Computed values

compound; space group; method; result
Sc2Au2In; P4/mbm; r2SCAN; "mean Bader basin volume V_Bader of Sc 11.2 Å³; mean Bader basin volume V_Bader of Au 26.9 Å³; mean Bader basin volume V_Bader of In 25.1 Å³"
YZrAu₄Zn₂; P4/mmm; r2SCAN; "mean Bader basin volume V_Bader of Y 13.9 Å³; mean Bader basin volume V_Bader of Zr 13.1 Å³; mean Bader basin volume V_Bader of Au 23.4 Å³; mean Bader basin volume V_Bader of Zn 14.1 Å³"
Rb₄Ac₃NpTe₈; R3̄m; r²SCAN+rVV10; "mean Bader basin volume V_Bader of Rb 30.5 Å³; mean Bader basin volume V_Bader of Ac 27.7 Å³; mean Bader basin volume V_Bader of Np 25.0 Å³; mean Bader basin volume V_Bader of Te 55.1 Å³"
Na₂LiFeN₂; Ibam; r²SCAN+rVV10; "mean Bader basin volume V_Bader of Na 20.5 Å³; mean Bader basin volume V_Bader of Li 2.8 Å³; mean Bader basin volume V_Bader of Fe 9.4 Å³; mean Bader basin volume V_Bader of N 20.7 Å³"
Cs₂CdH₂Br₆; C2/m; r²SCAN+rVV10; "mean Bader basin volume V_Bader of Cs 39.6 Å³; mean Bader basin volume V_Bader of Cd 17.1 Å³; mean Bader basin volume V_Bader of H 4.8 Å³; mean Bader basin volume V_Bader of Br 38.0 Å³"
cesium cadmium nitrite; R3; r2SCAN; "mean Bader basin volume V_Bader of Cs 32.7 Å³; mean Bader basin volume V_Bader of Cd 15.1 Å³; mean Bader basin volume V_Bader of N 9.3 Å³; mean Bader basin volume V_Bader of O 14.4 Å³"
MgHfPt₂; Fm3̄m; r2SCAN; "mean Bader basin volume V_Bader of Mg 5.3 Å³; mean Bader basin volume V_Bader of Hf 12.5 Å³; mean Bader basin volume V_Bader of Pt 25.1 Å³"
Tl₂TeBr₂Cl₄; I4/m; r²SCAN+rVV10; "mean Bader basin volume V_Bader of Tl 31.1 Å³; mean Bader basin volume V_Bader of Te 17.5 Å³; mean Bader basin volume V_Bader of Br 33.8 Å³; mean Bader basin volume V_Bader of Cl 29.2 Å³"
YSbTe; I4/mmm; r²SCAN+rVV10; "mean Bader basin volume V_Bader of Y 16.3 Å³; mean Bader basin volume V_Bader of Sb 30.5 Å³; mean Bader basin volume V_Bader of Te 37.4 Å³"
CaCu₂AgAl₂; Cmmm; r2SCAN; "mean Bader basin volume V_Bader of Ca 14.1 Å³; mean Bader basin volume V_Bader of Cu 20.6 Å³; mean Bader basin volume V_Bader of Ag 24.7 Å³; mean Bader basin volume V_Bader of Al 11.6 Å³"
Y₅Rh₃; P1̄; r2SCAN; "mean Bader basin volume V_Bader of Y 18.6 Å³; mean Bader basin volume V_Bader of Rh 33.9 Å³"
Mg₂ZnWN₄; I4̄2m; r2SCAN; "mean Bader basin volume V_Bader of Mg 5.2 Å³; mean Bader basin volume V_Bader of Zn 11.4 Å³; mean Bader basin volume V_Bader of W 11.9 Å³; mean Bader basin volume V_Bader of N 16.8 Å³"
Ca₃Fe₂O₅Cl₂; I4/mmm; r²SCAN+U+rVV10; "mean Bader basin volume V_Bader of Ca 12.4 Å³; mean Bader basin volume V_Bader of Fe 7.5 Å³; mean Bader basin volume V_Bader of O 13.1 Å³; mean Bader basin volume V_Bader of Cl 26.5 Å³"
Ru₂Rh₃Pt₃; Immm; r2SCAN; "mean Bader basin volume V_Bader of Ru 13.0 Å³; mean Bader basin volume V_Bader of Rh 13.5 Å³; mean Bader basin volume V_Bader of Pt 15.7 Å³"
Ca₂RhSn₆; Amm2; r2SCAN; "mean Bader basin volume V_Bader of Ca 15.3 Å³; mean Bader basin volume V_Bader of Rh 24.6 Å³; mean Bader basin volume V_Bader of Sn 31.1 Å³"
C₂₈H₂₂Cd₃O₂₀P₄; P1̄; r²SCAN+rVV10; "mean Bader basin volume V_Bader of Cd 14.3 Å³; mean Bader basin volume V_Bader of H 4.7 Å³; mean Bader basin volume V_Bader of C 10.4 Å³; mean Bader basin volume V_Bader of P 3.4 Å³; mean Bader basin volume V_Bader of O 16.6 Å³"
cesium tetratellurite; I4̄2d; r2SCAN; "mean Bader basin volume V_Bader of Cs 38.3 Å³; mean Bader basin volume V_Bader of Te 18.6 Å³; mean Bader basin volume V_Bader of O 16.5 Å³"
Ca₂RhAu₃Ge₄; P4̄m2; r2SCAN; "mean Bader basin volume V_Bader of Ca 14.1 Å³; mean Bader basin volume V_Bader of Rh 20.6 Å³; mean Bader basin volume V_Bader of Au 25.2 Å³; mean Bader basin volume V_Bader of Ge 18.4 Å³"
Sr₆Mg₃Zn; P2₁/m; r2SCAN; "mean Bader basin volume V_Bader of Sr 28.3 Å³; mean Bader basin volume V_Bader of Mg 55.5 Å³; mean Bader basin volume V_Bader of Zn 52.7 Å³"
Ba₂CuZn₃Ge₄; P4̄m2; r2SCAN; "mean Bader basin volume V_Bader of Ba 25.2 Å³; mean Bader basin volume V_Bader of Cu 16.6 Å³; mean Bader basin volume V_Bader of Zn 16.7 Å³; mean Bader basin volume V_Bader of Ge 23.7 Å³"
LaSc₃Ag₂; P4/mmm; r2SCAN; "mean Bader basin volume V_Bader of La 35.1 Å³; mean Bader basin volume V_Bader of Sc 15.5 Å³; mean Bader basin volume V_Bader of Ag 29.6 Å³"
Zr₃IrN; Cmcm; r2SCAN; "mean Bader basin volume V_Bader of Zr 14.5 Å³; mean Bader basin volume V_Bader of Ir 28.6 Å³; mean Bader basin volume V_Bader of N 12.7 Å³"
Cs2ZnBr4; Pnma; r²SCAN+rVV10; "mean Bader basin volume V_Bader of Cs 39.4 Å³; mean Bader basin volume V_Bader of Zn 13.5 Å³; mean Bader basin volume V_Bader of Br 41.2 Å³"
Zn₂Te₂O₇; P1; r2SCAN; "mean Bader basin volume V_Bader of Zn 10.0 Å³; mean Bader basin volume V_Bader of Te 14.1 Å³; mean Bader basin volume V_Bader of O 14.2 Å³"
SrPd₂AuGe; P4/nmm; r2SCAN; "mean Bader basin volume V_Bader of Sr 17.9 Å³; mean Bader basin volume V_Bader of Pd 20.6 Å³; mean Bader basin volume V_Bader of Au 24.6 Å³; mean Bader basin volume V_Bader of Ge 17.5 Å³"
In₇SnBi₂; P1̄; r²SCAN+rVV10; "mean Bader basin volume V_Bader of In 26.2 Å³; mean Bader basin volume V_Bader of Sn 28.4 Å³; mean Bader basin volume V_Bader of Bi 32.5 Å³"
Ti₂Fe₄Ga₃; P3̄m1; r2SCAN; "mean Bader basin volume V_Bader of Ti 10.0 Å³; mean Bader basin volume V_Bader of Fe 13.6 Å³; mean Bader basin volume V_Bader of Ga 14.5 Å³"
Rh2VGe; I4/mmm; r2SCAN; "mean Bader basin volume V_Bader of Rh 15.9 Å³; mean Bader basin volume V_Bader of V 9.4 Å³; mean Bader basin volume V_Bader of Ge 13.4 Å³"
RbK5I6; C2/m; r²SCAN+rVV10; "mean Bader basin volume V_Bader of Rb 29.7 Å³; mean Bader basin volume V_Bader of K 23.1 Å³; mean Bader basin volume V_Bader of I 63.4 Å³"
Zintl phase sodium thallide; -; r2SCAN; "mean Bader basin volume V_Bader of Na 10.9 Å³; mean Bader basin volume V_Bader of Tl 41.6 Å³"
Mg₃RhIn; Cmcm; r2SCAN; "mean Bader basin volume V_Bader of Mg 7.3 Å³; mean Bader basin volume V_Bader of Rh 41.9 Å³; mean Bader basin volume V_Bader of In 33.7 Å³"
NaEuPd₄; F4̄3m; r2SCAN; "mean Bader basin volume V_Bader of Na 8.7 Å³; mean Bader basin volume V_Bader of Eu 19.2 Å³; mean Bader basin volume V_Bader of Pd 21.0 Å³"